Calculated properties

Q: What does DFT (PBEsol) give for Sc4Pt4BiSb3 (space group P-43m)?
A: The energy of formation is -1.13 eV per atom.

Q: What does HSE06 hybrid DFT give for CrBiScCuO$_{6}$ (space group Cm, #8)?
A: The energy of formation is -1.81 eV per atom.

Task: estimate the SevenNet-0 (machine-learned potential) result for Au$_{2}$Ca$_{2}$SeTeF$_{2}$ (space group P4mm, #99).
Answer: energy of formation -1.81 eV per atom

Q: What does SevenNet-l3i5 (machine-learned potential) give for Ir$_{2}$CoAl$_{3}$ intermetallic (space group P$\bar{3}$m1, #164)?
A: The energy of formation is -0.87 eV per atom.

Q: What does r2SCAN meta-GGA give for KLu2FeO6 (space group R-3)?
A: The energy of formation is -2.52 eV per atom.

Q: What does r2SCAN+rVV10 give for CrW$_{2}$S$_{4}$Se$_{2}$ (space group P3m1, #156)?
A: The energy of formation is -0.80 eV per atom.

Task: estimate the DFT-LDA result for Mo2SSeTe2 (space group R3m) (remark: doubtful: it includes the strain energy of another functional's geometry).
Answer: energy of formation -0.49 eV per atom

Q: What does DFT (PBEsol) give for HfCuNiAl intermetallic (space group P6$_{3}$mc, #186)?
A: The energy of formation is -0.51 eV per atom.

Q: What does r2SCAN meta-GGA give for MgSbAs (space group Pna2$_{1}$, #33)?
A: The energy of formation is -0.30 eV per atom.

Q: What does DFT (PBEsol) give for CdCu$_{2}$GeSe$_{3}$Te (space group Cm, #8)?
A: The energy of formation is -0.26 eV per atom.

Q: What does HSE06 hybrid DFT give for ZrHfAs$_{2}$S$_{2}$ (space group Imm2, #44)?
A: The energy of formation is -1.37 eV per atom.

Task: estimate the rMS-RPBEl result for In2Al5Sb7 (space group I-4m2) (remark: doubtful: it includes the strain energy of another functional's geometry).
Answer: energy of formation -0.15 eV per atom